Within r²SCAN, Mn on Ti's site in rutile TiO2 (P42/mnm) (net spin 3 μB at charge 0 and 4 μB at charge -1) (remark: depends on the cell's size; such values missed their lab check) is found to have a structural relaxation energy of the q = 0 state from the atomic positions of the q = -1 state of 0.83 eV, a Huang–Rhys S of the final charge state 0 after a vertical transition at the geometry of charge state -1 of 19, a ħΩ (charge 0, 0/-1 configuration coordinate) of 36 meV, a structural relaxation energy of the q = -1 state from the atomic positions of the q = 0 state of 0.70 eV, a Huang–Rhys S of the final charge state -1 after a vertical transition at the geometry of charge state 0 of 16 and a ħΩ (charge -1, 0/-1 configuration coordinate) of 34 meV.
Mo(CH2CHCH2)4 adsorbed on Mo(110) precovered with 11.4 H per nm² (1.75 nm² cell) was studied in rev-vdW-DF2, where its minimum adsorbate–surface C–Mo distance equals 2.19 Å, its minimum adsorbate–surface H–Mo distance equals 2.02 Å, its largest Mo-C bond length inside the adsorbate equals 2.28 Å, its maximum C-C bond length within the adsorbate equals 1.51 Å and its largest C-H bond length inside the adsorbate equals 1.17 Å.
polar orthorhombic (Pca21) ZrO2 with Al on 12.5% of the cation sites and compensating vacancies on 3.12% of the O sites, with the dopants filling adjacent cation planes in turn, normal to the polar phase's c axis (stress-free, Zr28Al4O62 cell, uniform polarization reversal with oxygen crossing the cation planes, through Pbcm) was studied in HSE06 on r2SCAN+rVV10 geometries (remark: the polar phase is strongly distorted), where its calculated electronic band gap (at the transition state) equals 5.12 eV.
Within r²SCAN, a Zn atom (bonded to 4 O; 2.81 Å from the defect) at an O vacancy holding one H (charge +1; as H on metal; the missing O was bonded to 1 Ga and 2 Zn; nearest metals Ga at 1.8 Å, Zn at 2.1 Å, Zn at 2.8 Å, Zn at 3.2 Å and Zn at 3.3 Å) in non-crystalline In–Ga–Zn oxide with [In]:[Ga]:[Zn] = 1:1:4 (remark: such values missed their lab check; a learned potential made the glass) is found to have a ⁶⁷Zn quadrupole coupling constant (C_Q) of -31.9 MHz and an EFG asymmetry parameter η of 0.76.
Within PBEsol on HSE06 geometries, a nearest-neighbor Li_{i}–Lu_{Hf} pair in baddeleyite-type hafnia (charge +1, spin 1/2, about C1 symmetry, nucleus: Lu with 7 O at 2.18 to 2.31 Å and 1 Li at 2.60 Å, part of the defect, 2.31 Å from the atom with the most spin) is found to have a Voronoi atomic spin population ρ of 0.011 electrons.
Within r2SCAN+rVV10, wurtzite AlN with Mg on 8.33% of the cation sites and Si on 8.33% of the cation sites ((0001) film at -2% biaxial strain, one quasi-random Al40Mg4Si4N48 cell, uniform polarization reversal through the layered hexagonal structure) is found to have a mean anion displacement between the two polarization states, relative to the cations of 1.248 Å and a mean effective charge of an anion over its switching displacement of -2.94 e.
A recoiling N atom in Si2N2O (sinoite structure, axes c < b < a, bonded to 3 Si, 200-atom cell at 0 K, kicked along [0.24 -0.08 -1], 35° from pointing at a bonded neighbour, on a line that passes 1.0 Å from the Si atom 1.4 Å ahead, one trajectory after a recoil of 20.6 eV) was studied in r2SCAN molecular dynamics, where its final number of nitrogen vacancies (V_N) equals 0.00, its final number of oxygen vacancies (V_O) equals 0.00, its final number of silicon vacancies (V_Si) equals 0.00, its residual misplaced atom count (interstitial, shifted or anti-site) equals 2, its number of same-species replacements equals 0.00 and its final PKA displacement equals 2.6 Å.
single V adatom on a free-standing pristine 1T-SnS2 monolayer was studied in RPBE on r2SCAN+rVV10 geometries (remark: the same calculation in r2SCAN+rVV10 missed its lab check; may not be converged; a lower state that displaces an atom of the sheet isn't counted), where its E_ads at the most favorable site, referenced to the isolated atom, positive for binding equals 4.33 eV.
Within HSE06, a nearest-neighbor Na_{i}–N_{O} pair in α-quartz silica (charge -1, spin 1/2, about C1 symmetry, nucleus: O with 2 Si at 1.59 to 1.76 Å and 1 Na at 2.27 Å, 1.76 Å from the atom with the most spin) (remark: this charge is never the stable one) is found to have a net p-electron spin within the atom's projector augmented-wave sphere of 0.072 electrons.
The reaction La-O + H2S → La-SH + H-O of one molecule with one La-O bond in amorphous La2Si2O7 (at one 2.41 Å bond picked for a low transition state, with the attacked La bonded to 7 O, and the leaving O to 1 Si and 2 La at angles of 97° and 121° to the bond) was studied in r2SCAN on r2SCAN+rVV10 geometries (remark: barely checked against measurements; a learned potential made the glass; other bonds change too; probably about 0.2 eV too low, to judge by coupled cluster on molecules; the search is unsure in glasses with a metal; includes the molecule's move from another atom, where it may react more easily; the attacked bond doesn't fully break), where its barrier height from the molecule's lowest-energy configuration adjacent to the bond equals 0.12 eV.
An O atom (bonded to 2 In and 2 Zn; 3.39 Å from the defect) at an O vacancy holding one H (charge -1; as H on metal; the missing O was bonded to 2 In, 1 Ga and 1 Zn; nearest metals In at 2.0 Å, In at 2.2 Å, Zn at 2.5 Å, Ga at 3.0 Å and Zn at 3.1 Å) in amorphous In-Ga-Zn oxide (In:Ga:Zn = 2:1:3) was studied in HSE06 on r2SCAN geometries (remark: such values missed their lab check; a learned potential made the glass; metals trap two of the electrons, and in HSE06 such forms are almost never as stable as charge +1), where its C_Q(¹⁷O) equals -2.45 MHz.
Within ωB97M-V/SMD//B3LYP-D4, the third transition state in the aqueous cleavage of the Ge-Ge bond of Ge(GeH3)(OH)2-GeH3 (a cluster model of germanium) by OH⁻ (no further explicit waters, etchant at 1 mol/L, associative path; at this point: H transfer) is found to have an IAO charge on the central Ge atom of 1.33 e and an IAO partial charge of the leaving germanium atom of -0.04 e.
A nearest-neighbor Ti_{Si}–Mg_{Si} pair in 4H-silicon carbide (4H polytype, charge -1, spin 1/2, on the quasi-cubic site of Si and the quasi-cubic site of Si, about C1 symmetry, nucleus: C with 3 Si at 1.81 to 1.82 Å and 1 Mg at 2.07 Å, 3.47 Å from the atom with the most spin) was studied in HSE06, where its ¹³C hyperfine tensor eigenvalue with the smallest absolute value equals 0.03 MHz, its intermediate-magnitude principal value of the ¹³C hyperfine tensor equals 0.06 MHz, its ¹³C hyperfine principal value A_zz (largest in magnitude) equals 10.9 MHz and its part of the ¹³C hyperfine constant a_iso due to core-electron spin polarization equals -3.78 MHz.
An ordered monolayer of the phosphonic acid C2H7O3P (R-PO(OH)2 → RPO3H* + ½ H2, R = ethyl) on bare Rh(111) surface was studied in optB88-vdW on rev-vdW-DF2 geometries (remark: not checked against measurements; a small difference, which magnifies errors), where its reaction energy ΔE_r per molecule inserted into the monolayer (from 3.22 to 4.02 molecules/nm², negative if downhill) equals -2.0 eV and its reaction energy ΔE_r per molecule inserted into the monolayer (from 4.02 to 4.60 molecules/nm², negative if downhill) equals -1.1 eV.
tetragonal (P42/nmc) HfO2 with Sc on 6.25% of the cation sites and Mo on 3.12% of the cation sites (stress-free, one quasi-random Hf29Sc2MoO64 cell) was studied in r²SCAN (remark: the same calculation in r2SCAN+rVV10 missed its lab check; the tetragonal cell has distorted in this method), where its ΔE relative to the polar Pca2_1 phase equals 59.0 meV per formula unit.
Within r2SCAN ΔSCF on r2SCAN+rVV10 geometries, a C atom (in C4H10N; bonded to 2 H, N and C; one of 2 alike) of the adsorbed product of the step SiH2(NEt2)2 → SiH2(NEt2)* + NEt2* on pristine (10-10)-oriented slab of wurtzite-phase ZnO (at a coverage of 0.75/nm²) (remark: not checked against measurements; the product may have lower forms) is found to have a C 1s XPS binding-energy shift from gaseous BDEAS C bonded to 2 H, N and C of -0.97 eV, an initial-state part of the C 1s shift (relative to C bonded to 2 H, N and C in gaseous SiH2(NEt2)2) of 0.35 eV and a final-state (screening) part of the C 1s shift (relative to C bonded to 2 H, N and C in gaseous SiH2(NEt2)2) of -1.32 eV.